DFT-r2SCAN run on tetragonal Ca2MgNi3Ge4 (space group P-4m2, No. 115) finished: reflectance (450 nm) = 35 %, reflectance (550 nm) = 53 %, reflectance (633 nm) = 58 %, reflectance (650 nm) = 59 %